Computed values

| compound | space group | system | method | result |
|---|---|---|---|---|
| K2Y4Cu4Se9 | C2/m | (001) surface, ending in Cu over Se | r2SCAN meta-GGA | outer atoms move out from slab middle (Cu) -0.74 Å |
| monoclinic Mg2Ti3O8 | C2/m | (31-1)-oriented surface, outermost layer O, subsurface O and TiO | r2SCAN meta-GGA | outer atoms move out from slab middle (O) 0.03 Å |
| tetragonal YScIr2 | P4/mmm | (100)-oriented surface, outermost layer a half-occupied layer of YSc, subsurface 2 Ir | r2SCAN meta-GGA | outer atoms move out from slab middle (Y) -0.12 Å; outer atoms move out from slab middle (Sc) -0.21 Å |
| CaAsO3 | P-1 | (001) surface, ending in O (out of AsO2) over AsO (out of AsO2) and As | r2SCAN meta-GGA | outer atoms move out from slab middle (O) -0.23 Å |
| tetragonal Sr-122 (SrFe2As2) | I4/mmm | (103)-oriented surface, outermost layer Fe, subsurface As | r2SCAN meta-GGA | outer atoms move out from slab middle (Fe) -0.32 Å |
| AgZnPS4 | Pna21 | (010) surface, ending in ZnS over S | r2SCAN meta-GGA | outer atoms move out from slab middle (Zn) -0.99 Å; outer atoms move out from slab middle (S) -0.47 Å |
| Ba3Ir(CN)3 | P63/m | (10-10) surface, ending in N over Ba | r2SCAN meta-GGA | outer atoms move out from slab middle (N) -0.09 Å |
| rhombohedral NaVSe2 | R-3m | (11-26)-oriented surface, outermost layer Se, subsurface NaV | r2SCAN meta-GGA | outer atoms move out from slab middle (Se) 0.03 Å |
| monoclinic Ta2MoO6 | C2/m | (110)-oriented surface, outermost layer O, subsurface O and Ta | r2SCAN meta-GGA | outer atoms move out from slab middle (O) -0.05 Å |
| hexagonal NdMgGa | P-62m | (10-10)-oriented surface, outermost layer Nd, subsurface Ga | r2SCAN meta-GGA | outer atoms move out from slab middle (Nd) -0.13 Å |
| orthorhombic Th2FeB10 | Pbam | (010)-oriented surface, outermost layer B, subsurface B and Th | r2SCAN meta-GGA | outer atoms move out from slab middle (B) -0.05 Å |
| cubic YGaF6 | Fm-3m | (110)-oriented surface, outermost layer 2 F, subsurface YGaF2 | r2SCAN meta-GGA | outer atoms move out from slab middle (F) -0.09 Å |
| hexagonal Hf3Nb2Ga3 | P63/mcm | (10-11)-oriented surface, outermost layer a half-occupied layer of Hf, subsurface Ga | r2SCAN meta-GGA | outer atoms move out from slab middle (Hf) -0.30 Å |
| eta′-Cu6Sn5 | - | (102)-oriented surface, outermost layer Sn, subsurface Cu6Sn3 | r2SCAN meta-GGA | outer atoms move out from slab middle (Sn) 0.00 Å |
| LuMoO4 | C2/c | (010) surface, ending in 2 O over Lu | r2SCAN+U | outer atoms move out from slab middle (O) 0.01 Å |
| wurtzite boron phosphide | - | (11-20)-oriented surface, outermost layer BP, subsurface BP | r2SCAN meta-GGA | outer atoms move out from slab middle (B) -0.32 Å; outer atoms move out from slab middle (P) 0.05 Å |
| tetragonal diiron arsenide (Fe2As) | P4/nmm | (001)-oriented surface, outermost layer FeAs, subsurface 2 Fe | r2SCAN meta-GGA | outer atoms move out from slab middle (As) 0.12 Å; outer atoms move out from slab middle (Fe) -0.07 Å |
| orthorhombic K3AuSn4 | Pmmn | (100)-oriented surface, outermost layer Sn, subsurface K3AuSn2 | r2SCAN meta-GGA | outer atoms move out from slab middle (Sn) -0.09 Å |
| half-Heusler YPdBi | F-43m | (110) surface, ending in YPdBi over YPdBi | r2SCAN meta-GGA | outer atoms move out from slab middle (Y) -0.12 Å; outer atoms move out from slab middle (Pd) -0.15 Å; outer atoms move out from slab middle (Bi) 0.18 Å |
| monoclinic BaPd2Se4 | P21/m | (201)-oriented surface, outermost layer Se (out of BaPdSe), subsurface 3 Se, BaPd (out of BaPdSe) and 2 Pd | r2SCAN+rVV10 | outer atoms move out from slab middle (Se) -0.64 Å |
| La2PdGa10 | I4/mmm | (101) surface, ending in Ga over Ga, Ga, Ga and La | r2SCAN meta-GGA | outer atoms move out from slab middle (Ga) -0.09 Å |
| Sc7P3 | P63mc | (10-10) surface, ending in Sc over 2 Sc | r2SCAN meta-GGA | outer atoms move out from slab middle (Sc) -0.23 Å |
| monoclinic Ta5S8 | C2/m | (201)-oriented surface, outermost layer Ta, subsurface S | r2SCAN+rVV10 | outer atoms move out from slab middle (Ta) -0.31 Å |
| MgAg2In | Fm-3m | (111) surface, ending in half a plane of In over Ag | r2SCAN meta-GGA | outer atoms move out from slab middle (In) -0.12 Å |
| Y3Ir2 | I4/mcm | (001) surface, ending in half a plane of YIr over 4 Y | r2SCAN meta-GGA | outer atoms move out from slab middle (Y) -0.15 Å; outer atoms move out from slab middle (Ir) -0.38 Å |
| Ag4TeS5 | I4/m | (001) surface, ending in Ag4TeS5 over Ag4TeS5 | r2SCAN meta-GGA | outer atoms move out from slab middle (Ag) -0.15 Å; outer atoms move out from slab middle (Te) 0.28 Å |
| AuCd-type MoPt | - | (100)-oriented surface, outermost layer MoPt, subsurface MoPt | r2SCAN meta-GGA | outer atoms move out from slab middle (Mo) -0.08 Å; outer atoms move out from slab middle (Pt) -0.02 Å |
| CsTa3O6(SeO3)2 | P-3m1 | (0001) surface, ending in half a plane of Cs over 3 O | r2SCAN meta-GGA | outer atoms move out from slab middle (Cs) -0.45 Å |
| monoclinic Ni2Co3O8 | C2/m | (100)-oriented surface, outermost layer Ni, subsurface 2 O | r2SCAN meta-GGA | outer atoms move out from slab middle (Ni) -0.40 Å |
| monoclinic Y6C2PSe3 | C2/m | (001)-oriented surface, outermost layer a half-occupied layer of P, subsurface Y | r2SCAN meta-GGA | outer atoms move out from slab middle (P) 0.03 Å |
| Sc6GeTe5 | C2/m | (10-1) surface, ending in Sc over Sc4GeTe5 | r2SCAN meta-GGA | outer atoms move out from slab middle (Sc) -0.53 Å |
| orthorhombic LaIrIn2 | Cmcm | (010)-oriented surface, outermost layer La, subsurface 2 In | r2SCAN meta-GGA | outer atoms move out from slab middle (La) -0.21 Å |